1. Ba3GaO (space group Pm-3m): r²SCAN DOS near EF (about ±0.4 eV) 0.776 states/eV per atom, highest phonon frequency at q = 0 for the cell used in the calculation 290.1 cm⁻¹
2. ZrWSn2S8 (space group C2/m): r²SCAN+D3(BJ)-ATM+SOC DOS near EF (about ±0.4 eV) 0.358 states/eV per atom
3. FeCoNiZnN (space group Pmmm): r²SCAN DOS near EF (about ±0.4 eV) 0.527 states/eV per atom, DOS spin polarization near EF -66.33 %, highest phonon frequency at q = 0 for the cell used in the calculation 689.6 cm⁻¹, highest spin moment of any atom 2.486 Bohr magnetons
4. CuGe2As3 (space group Cc), on the lattice of CuSn2As3: LDA DOS near EF (about ±0.4 eV) 0.193 states/eV per atom
5. W2Mo2Ge3Si5 (space group P4mm): HSEsol DOS near EF (about ±0.4 eV) 0.077 states/eV per atom
6. NbW4VC6 (space group P-6m2): AM05 DOS near EF (about ±0.4 eV) 0.423 states/eV per atom
7. Ir2RhTe3S6 (space group C2/m): r²SCAN DOS near EF (about ±0.4 eV) 0.284 states/eV per atom, highest phonon frequency at q = 0 for the cell used in the calculation 381.4 cm⁻¹
8. YAg (space group Pm-3m): r²SCAN DOS near EF (about ±0.4 eV) 0.657 states/eV per atom
9. Ir4Pt2NiRhAl4 (space group I4mm): r²SCAN DOS near EF (about ±0.4 eV) 0.802 states/eV per atom, mixing enthalpy with respect to P4mm Ir2PtNiAl2 and P4mm Ir2PtRhAl2 17.92 meV atom⁻¹
10. Ti6HfSiC4 (space group P-6m2): HSE12s DOS near EF (about ±0.4 eV) 0.342 states/eV per atom
11. W3Te4 (space group P63/m), +3% [1-100] uniaxial strain: HSE DOS near EF (about ±0.4 eV) 0.420 states/eV per atom, energy relative to the unstrained structure 3.990 meV atom⁻¹, stress along the uniaxial loading direction (positive for tension) 1.751 GPa
12. VTaNbC3 (space group C2): HSE12s DOS near EF (about ±0.4 eV) 0.354 states/eV per atom
13. In4Ni4BiSb3 (space group P-43m): LDA DOS near EF (about ±0.4 eV) 0.443 states/eV per atom
14. TaWB2 (space group C2): MS0 DOS near EF (about ±0.4 eV) 0.315 states/eV per atom
15. Zr6CB5 (space group P4/mmm), on the lattice of Zr6CN5: TM DOS near EF (about ±0.4 eV) 0.466 states/eV per atom
16. In3AlN2SbP (space group Cm): SCAN+rVV10 DOS near EF (about ±0.4 eV) 0.099 states/eV per atom
17. Nb2IrAl3 (space group P63/mmc): LDA DOS near EF (about ±0.4 eV) 0.514 states/eV per atom
18. Ti6NbAlC4 (space group P-6m2): LDA DOS near EF (about ±0.4 eV) 0.486 states/eV per atom
19. Zr2SnPtTe8 (space group P3m1): LDA DOS near EF (about ±0.4 eV) 0.382 states/eV per atom
20. HfMoGe (space group Pnma), -0.5% equibiaxial strain in (010): r²SCAN DOS near EF (about ±0.4 eV) 0.411 states/eV per atom, energy relative to the unstrained structure 0.659 meV atom⁻¹, mean in-plane stress σ∥ (positive = tensile) -1.308 GPa
21. Mg4PtAu3Sb4 (space group P-43m): GGA-PBEsol (remark: doubtful) DOS near EF (about ±0.4 eV) 0.176 states/eV per atom
22. MgInZr8Cu2 (space group I4/mmm): r²SCAN+SOC DOS near EF (about ±0.4 eV) 0.789 states/eV per atom
23. SrCo2Al9 (space group P6/mmm): GGA-PBEsol DOS near EF (about ±0.4 eV) 0.204 states/eV per atom
24. CaTaO3 (space group Imma): r²SCAN DOS near EF (about ±0.4 eV) 0.320 states/eV per atom
25. LaPdMnGe2 (space group F222): r²SCAN DOS near EF (about ±0.4 eV) 0.354 states/eV per atom, DOS spin polarization near EF 7.90 %, highest spin moment of any atom 3.981 Bohr magnetons
26. Sc4HfTiIr6 (space group C2/m), +1% equibiaxial strain in (100): r²SCAN-L DOS near EF (about ±0.4 eV) 0.485 states/eV per atom
27. LaSnO (space group P4/nmm): r²SCAN+rVV10 (remark: doubtful) DOS near EF (about ±0.4 eV) 0.288 states/eV per atom
28. HfTi4Mn (space group P-1): SCAN+rVV10 DOS near EF (about ±0.4 eV) 0.859 states/eV per atom
29. Pb4ZnCuO6 (space group C2/m): AM05 (remark: doubtful: the run may have ended in a false, metastable or unconverged electronic or spin state) DOS near EF (about ±0.4 eV) 0.242 states/eV per atom, highest spin moment of any atom 0.000 Bohr magnetons
30. Y3PdAg2 (space group C2/m): AM05 DOS near EF (about ±0.4 eV) 0.741 states/eV per atom
31. Pd10ZnCd (space group C2/m): GGA-PBEsol DOS near EF (about ±0.4 eV) 1.140 states/eV per atom, Hill shear modulus 55.36 GPa, Young's modulus E in the Hill approximation 151.1 GPa, VRH Poisson's ratio 0.364, vL (polycrystal) 4.715 km/s, speed of sound (shear waves, polycrystal) 2.178 km/s
32. RuNi2Al3 (space group P4/mmm): r²SCAN DOS near EF (about ±0.4 eV) 0.365 states/eV per atom